Computed values

Crystal & Symmetry & System & Method & Remark & Smallest eigenvalue of the on-site force-constant matrix of N [eV/Å²] & on-site force constant of N along the intermediate principal axis [eV/Å²] & Maximum principal value of the onsite force-constant tensor Φii of the nitrogen atom [eV/Å²] \\
\hline
wurtzite ZnO & P63mc & N on O's site, charge +1, 2 unpaired electrons & GGA-PBEsol & from a small supercell, whose images affect the defect strongly; sensitive to a small gap between the defect's levels & 11.2 & 13.3 & 14.0 \\